Experiment gives Al0.5In0.5N (alloy, wurtzite, P63mc) an optical gap of 2.56 eV (film, sputtered on sapphire, degenerate n-type 10^20-10^21 cm-3, Burstein-Moss shifted). Calculations on AlInN$_2$ (P3m1) with GGA-PBE yield a computed energy band gap of 0.3 eV.
Calculations on Ga$_3$AlP$_4$ (P-43m) (ε$_{biax}$ = +3% in the (001) plane) with GFN1-xTB (tight binding) yield a wavenumber of the lowest-lying optical phonon at the Brillouin zone centre (negative if imaginary) of 91.63 cm-1.
Calculations on cesium dichloroiodide (R-3m) (+4.5% shear deformation between [0001] and [1-100]) with MACE-MPA-0 (machine-learned potential) (remark: without LO-TO splitting) yield a highest-frequency Γ mode without LO–TO splitting of 258 cm-1.
Calculations on Zn$_3$CdSSe$_3$ (R3m) with LDA yield a bulk modulus B of 71 GPa.
With revPBE, we obtain for Zr$_3$Si$_3$N$_8$ (C2) (remark: doubtful: it includes the strain energy of another functional's geometry) a heat of formation of -0.9 eV atom⁻¹.
Calculations on GeSi$_7$ (Pm) with PET-OMat-S (machine-learned potential) yield a Hill-averaged shear modulus G$_H$ of 59.74 GPa, a VRH-averaged elastic modulus E of 144.3 GPa, a Poisson's ratio (Voigt–Reuss–Hill average) of 0.207, an empirical-model Hv of 9.021 GPa, a polycrystalline longitudinal sound velocity of 7.754 km/s and a transverse wave speed c$_T$ in a polycrystalline solid of 4.712 km/s.
With PW91, we obtain for CdAuPdPt (P2/m) a density of states N(E) averaged over approximately E$_F$ ± 0.2 eV of 0.484 states/eV per atom and a mean magnitude of the group velocity on the Fermi surface of 5.941 10⁵ m/s.
In the lab, Pb0.5Sr0.5TiO3 (alloy) shows an optical gap of 3.55 eV (film). Calculations on SrPbTi2O6 (P4/mmm) (+2.4% biaxial strain in the (001) plane, other dimensions held) with HSE yield a computed energy band gap of 3.2 eV.
Calculations on NiPt$_2$Fe (P4/mmm) ((110) biaxial strain, ε$_∥$ = +3%, ε$_⊥$ = 0) with GGA-PBEsol yield a spin polarization around the Fermi energy of -53.27 %, a largest atomic spin magnetic moment of 3.280 Bohr magnetons, a strain energy E$_s$ of 36.11 meV atom⁻¹ and a mean in-plane stress σ$_∥$ (positive = tensile) of 14.48 GPa.
In the lab, unstrained Sr2RuO4 (K2NiF4 type, I4/mmm) shows a = 3.87, c = 12.74 Å and a density of 5.911 g/cm³. With GGA-PBEsol, we obtain for layered perovskite Sr2RuO4 (I4/mmm) (-1.5% biaxial strain in the (001) plane) a cell length a of 3.776 Å, a cell parameter along the c axis of 12.82 Å, a volumetric mass density of 6.181 g/cm³, a mean nearest-neighbour (NN) spacing of 2.099 Å, a minimum distance from Ru to its nearest neighbors of 1.888 Å and a longest Ru–X distance (X = first-shell neighbor) of 2.079 Å.
With LDA, we obtain for ReMoTe$_4$ (P-6m2) (remark: doubtful: it includes the strain energy of another functional's geometry) a heat of formation of 0.0 eV atom⁻¹.
In the lab, Au (Fm-3m) shows a C44 of 41.5 GPa (single crystal). With GGA-PBE, we obtain for face-centered cubic gold an elastic stiffness constant C$_{44}$ of 27.89 GPa.
With GGA-PBEsol, we obtain for anti-K2NiF4-type Ca$_4$Sb$_2$O a m$_h$* (harmonic average over directions) of 0.253 m₀.
With GGA-PBEsol, we obtain for SnSi7 (R3) (at 3 GPa) a wavenumber of the lowest-lying optical phonon at the Brillouin zone centre (negative if imaginary) of 51.32 cm-1.
With RPBE, we obtain for Si$_3$Ge$_5$ (P-43m) a computed energy band gap of 0.3 eV.
Calculations on HfSnO4 (Cmmm) (+3% uniaxial strain along [100]) with PET-MAD-S 1.6 (machine-learned potential) yield an average volume per atom of 13 Å³ per atom.
In the lab, MnPt (P4/mmm) shows an ordered moment of 4.3 μB (for Mn, neutron diffraction). With LDA, we obtain for CuAu-I-type MnPt (remark: doubtful: the run may have ended in a false, metastable or unconverged electronic or spin state) a density of states N(E) averaged over approximately E$_F$ ± 0.4 eV of 0.775 states/eV per atom and a largest atomic spin magnetic moment of 3.055 Bohr magnetons.
Calculations on VTaO$_5$ (Pmn2$_1$) (ε$_{biax}$ = +1.6% in the (010) plane) with PBE0+D3(BJ) yield a computed energy band gap of 3.8 eV.
Calculations on InTi$_3$N$_4$ (Pm-3m) with GGA-PBEsol yield a heat of formation of -1.2 eV atom⁻¹.
With PBE0, we obtain for Na2FeO3 (Cmc21) (-0.5% biaxial strain in the (001) plane) (remark: doubtful: the step to a band edge, which was taken from another method's bands, may not hold here) a computed direct gap E$_g$,dir of 3.022 eV.
Calculations on Fe2CoNi2 (R-3m) (-0.75% biaxial strain in the (0001) plane) with MEAM (force field) yield a strain energy E$_s$ of 1.428 meV atom⁻¹ and a mean in-plane stress σ$_∥$ (positive = tensile) of -2.720 GPa.
Measurements on ZnTe (F-43m) find a density of 5.72 g/cm³ (zincblende, 300 K) and a = 6.101 Å. Calculations on zinc telluride (F-43m) with GGA-PBE yield a volumetric mass density of 5.433 g/cm³, a mean nearest-neighbour (NN) spacing of 2.676 Å, a cell length a of 6.179 Å and a min. NN distance for Zn of 2.676 Å.
Calculations on zeta-Fe2N-type ditungsten carbide (+1.6% [001] uniaxial strain) with GGA-PBE yield an average volume per atom of 13 Å³ per atom.
With r²SCAN, we obtain for In3AlSb4 (Pm) an average volume per atom of 34 Å³ per atom.